First-principles data

orthorhombic AgCaPO4 [Cmcm] was studied in HSE06, where its computed smallest direct band-gap energy Eg,dir equals 4.76 eV and its computed band gap with SOC equals 3.76 eV.
Within r2SCAN+U, monoclinic Ti10O13 [C2/m] is found to have an orbital-resolved DOS at EF for Ti 3d (eV⁻¹ per Ti atom) of 0.18 and an orbital-resolved DOS at EF for O 2p (eV⁻¹ per O atom) of 0.017.
clinopyroxene FeCaGe2O6 was studied in r2SCAN+U, where its antiferromagnetic ordering temperature equals 22 K, its magnetic ordering temperature in the mean-field approximation equals 37 K, its Curie-Weiss temperature θCW equals 17 K, its spin-wave bandwidth equals 8.2 meV, its spin-wave velocity vsw (maximum) equals 1.0 km s⁻¹ and its slowest spin-wave velocity vsw equals 0.80 km s⁻¹.
Within r²SCAN, tetragonal ZnAu5Sr [I-4m2] is found to have a computed band gap of 0.00 eV.
MgPd3Au3 [P63/m] was studied in r²SCAN, where its unscreened plasma energy of the conduction electrons equals 4.72 eV, its smallest eigenvalue of the unscreened plasma frequency tensor equals 4.02 eV, its −ε′/ε″ (633 nm) equals 0.49, its solar-weighted absorptance of an optically thick sample equals 34 %, its luminous transmittance of a 10 nm thick film equals 29 % and its hyperbolic window width equals 0.00 eV.
Within r²SCAN, tetragonal In2Mg2Ba [P4/nmm] is found to have a formation energy per atom of -0.38 eV per atom.
Within r2SCAN shifted to the HSE06 gap with spin–orbit coupling, Ba3CaPa2O9 [P-3m1] is found to have a photon energy at which the direct absorption coefficient reaches 1 μm⁻¹ of 5.53 eV, a computed absorption onset relative to the band gap of 0.59 eV, a photon energy at which the direct absorption coefficient reaches 10 μm⁻¹ of 6.27 eV, a coefficient of direct absorption for 589 nm light of 0.00 per μm and an ideal solar cell efficiency for a 0.5 μm thick absorber with direct absorption only of 0.0 %.
Within r²SCAN, tetragonal Mg4Ca [I4/m] is found to have a (ρλ)_max (worst transport axis) of 16.2 ×10⁻¹⁶ Ω m².